DFT results

B2AsP (P-4m2) by GFN1-xTB (tight binding) -> calculated bandgap 1.61 eV
ordered BaTe₀.₆S₀.₂Se₀.₂ (Cm), +5.4% [001]/[010] shear strain by hybrid DFT (HSE06) -> calculated bandgap 2.29 eV
V4Rh4Zn3In (I4mm) by DFT-PBEsol -> calculated bandgap 0.00 eV
zinc germanium nitride (ZnGeN₂) (R3m) by SCAN0 -> calculated bandgap 1.36 eV [observed: ZnGeN2 (Pna21): band gap = 3.4 eV (photoluminescence)]
ClCs₄I₄Tl (I4), under uniaxial strain of -1.6% in the [100] direction by hybrid DFT (HSE06) -> calculated bandgap 4.63 eV
orthorhombic antimony selenide (Pnma), biaxially strained by -3% in the (100) plane by HSE06+D3 -> calculated bandgap 1.23 eV [observed: unstrained Sb2Se3 (Pnma): band gap = 1.15 eV]
In₃La₃Rh₂ (P6̄2m) by HSE12s -> calculated bandgap 0.00 eV
beryllium selenide (BeSe) (P4/nmm) by r2SCANh -> calculated bandgap 3.71 eV [observed: BeSe (adamantine, F-43m): band gap = 4.3 eV (300 K)]
Nb2Zn (I4/mmm) by HISS -> calculated bandgap 0.00 eV
ZrNi2Si2 (I4/mmm) by hybrid DFT (HSE06) -> calculated bandgap 0.00 eV
Hf₂N₃W (Immm), using the Hf₂CrN₃ cell parameters by SCAN -> calculated bandgap 0.00 eV
La2O2Te (P-3m1) by DFT (r2SCAN) -> calculated bandgap 1.52 eV